First-principles data

Compound, Space group, Method, Result
Fr6Rb2Cu5Ag3, "Fmmm, no. 69", DFT (r2SCAN), average distance from Cu to its 8 nearest neighbors 3.777 Å
Ag4Cu5, "C2/m, no. 12", DFT (r2SCAN), average distance from Cu to its 8 nearest neighbors 2.538 Å
Ag4Cu3Ni2, C2/m, DFT (r2SCAN), average distance from Cu to its 8 nearest neighbors 2.480 Å; average distance from Ni to its 8 nearest neighbors 2.564 Å
FeCuIr4Al8, "Pmmm, no. 47", DFT (r2SCAN), average distance from Cu to its 8 nearest neighbors 2.549 Å
Fr3RbCuAg3, "Fmmm, no. 69", DFT (r2SCAN), average distance from Cu to its 8 nearest neighbors 3.816 Å
Ag4CuNi4, "C2/m, no. 12", DFT (r2SCAN), average distance from Cu to its 8 nearest neighbors 2.467 Å; average distance from Ni to its 8 nearest neighbors 2.493 Å